Calculated properties

C<sub>12</sub>H<sub>16</sub>Cu<sub>2</sub>N<sub>8</sub> (Fdd2) by r²SCAN+rVV10 -> electrons per atom (filled shells, Cu 3d) 9.6, band centre from the valence band top (filled shells, Cu 3d) -0.91 eV, electrons per atom (filled shells, C 2p) 2.7, band centre from the valence band top (filled shells, C 2p) -5.78 eV, electrons per atom (filled shells, N 2p) 3.2, band centre from the valence band top (filled shells, N 2p) -5.29 eV
KHg(OCN)<sub>3</sub> (Pnma) by r²SCAN -> electrons per atom (filled shells, O 2p) 4.6, band centre from the valence band top (filled shells, O 2p) -4.40 eV, electrons per atom (filled shells, N 2p) 4.0, band centre from the valence band top (filled shells, N 2p) -2.82 eV
C<sub>6</sub>H<sub>15</sub>N<sub>3</sub>O<sub>10</sub>P<sub>2</sub> (P2<sub>1</sub>) by r²SCAN+rVV10 -> electrons per atom (filled shells, C 2p) 2.6, band centre from the valence band top (filled shells, C 2p) -5.06 eV, electrons per atom (filled shells, H 1s) 0.5, band centre from the valence band top (filled shells, H 1s) -6.86 eV, electrons per atom (filled shells, P 3p) 1.1, band centre from the valence band top (filled shells, P 3p) -5.84 eV
Sn<sub>3</sub>Bi<sub>2</sub> (Immm) by r²SCAN+rVV10 -> electrons per atom (filled shells, Bi 6p) 3.1, band centre from the Fermi level (filled shells, Bi 6p) -2.74 eV
MgFe<sub>22</sub>B<sub>6</sub> (Fm-3m) by r²SCAN -> electrons per atom (filled shells, Fe 3d) 6.7, band centre from the Fermi level (filled shells, Fe 3d) -2.86 eV, electrons per atom (filled shells, B 2p) 3.0, band centre from the Fermi level (filled shells, B 2p) -4.40 eV
MgTa2Ir3Sb3 (Cc) by r²SCAN -> electrons per atom (filled shells, Ta 5d) 3.9, band centre from the valence band top (filled shells, Ta 5d) -2.68 eV, electrons per atom (filled shells, Ir 5d) 8.2, band centre from the valence band top (filled shells, Ir 5d) -3.24 eV, electrons per atom (filled shells, Sb 5s) 1.6, band centre from the valence band top (filled shells, Sb 5s) -10.28 eV
Pr<sub>3</sub>Mn<sub>4</sub>Sn<sub>4</sub> (Immm) by r²SCAN -> electrons per atom (filled shells, Sn 5p) 3.3, band centre from the Fermi level (filled shells, Sn 5p) -2.53 eV
Sc<sub>3</sub>CNS (P-3m1) by r²SCAN -> electrons per atom (filled shells, Sc 3d) 1.6, band centre from the Fermi level (filled shells, Sc 3d) -2.68 eV, electrons per atom (filled shells, C 2p) 3.4, band centre from the Fermi level (filled shells, C 2p) -1.18 eV, electrons per atom (filled shells, N 2p) 4.3, band centre from the Fermi level (filled shells, N 2p) -3.82 eV
Fr<sub>3</sub>CrF<sub>7</sub> (Pbam) by r²SCAN+U -> electrons per atom (filled shells, Cr 3d) 3.7, band centre from the valence band top (filled shells, Cr 3d) -3.53 eV, electrons per atom (filled shells, F 2p) 5.6, band centre from the valence band top (filled shells, F 2p) -2.84 eV
C14H10Cl2N2O (P-1) by r²SCAN+rVV10 -> electrons per atom (filled shells, N 2p) 3.8, band centre from the valence band top (filled shells, N 2p) -4.71 eV, electrons per atom (filled shells, Cl 3p) 5.1, band centre from the valence band top (filled shells, Cl 3p) -3.13 eV
Ca4IrGa3 (Pmm2) by r²SCAN -> electrons per atom (filled shells, Ir 5d) 8.5, band centre from the Fermi level (filled shells, Ir 5d) -2.16 eV, electrons per atom (filled shells, Ga 4s) 1.4, band centre from the Fermi level (filled shells, Ga 4s) -6.18 eV, electrons per atom (filled shells, Ga 4p) 2.8, band centre from the Fermi level (filled shells, Ga 4p) -1.87 eV
PbInPuBr<sub>6</sub> (P-31c) by r²SCAN+U -> electrons per atom (filled shells, Pu 6d) 1.8, electrons per atom (filled shells, Pu 5f) 5.2, band centre from the valence band top (filled shells, Pu 5f) -0.90 eV, electrons per atom (filled shells, Br 4p) 5.3, band centre from the valence band top (filled shells, Br 4p) -2.35 eV
YBiGeO<sub>5</sub> (Pbca) by r²SCAN -> electrons per atom (filled shells, Ge 4s) 0.5, band centre from the valence band top (filled shells, Ge 4s) -6.61 eV, electrons per atom (filled shells, Ge 4p) 1.0, band centre from the valence band top (filled shells, Ge 4p) -3.80 eV, electrons per atom (filled shells, O 2p) 5.0, band centre from the valence band top (filled shells, O 2p) -2.12 eV
CaNiSi<sub>2</sub> (Cmcm) by r²SCAN -> electrons per atom (filled shells, Ni 3d) 8.9, band centre from the Fermi level (filled shells, Ni 3d) -2.42 eV, electrons per atom (filled shells, Si 3p) 3.2, band centre from the Fermi level (filled shells, Si 3p) -3.33 eV
ZrTi<sub>4</sub>Zn (P4/mmm) by r²SCAN -> electrons per atom (filled shells, Zr 4d) 3.3, band centre from the Fermi level (filled shells, Zr 4d) -1.39 eV, electrons per atom (filled shells, Ti 3d) 2.9, band centre from the Fermi level (filled shells, Ti 3d) -1.28 eV, electrons per atom (filled shells, Zn 3d) 9.9, band centre from the Fermi level (filled shells, Zn 3d) -7.31 eV
SrLaIn<sub>2</sub> (P4/mmm) by r²SCAN -> electrons per atom (filled shells, La 5d) 2.2, band centre from the Fermi level (filled shells, La 5d) -1.78 eV, electrons per atom (filled shells, La 4f) 0.1, band centre from the Fermi level (filled shells, La 4f) -0.83 eV, electrons per atom (filled shells, In 5s) 1.4, band centre from the Fermi level (filled shells, In 5s) -5.27 eV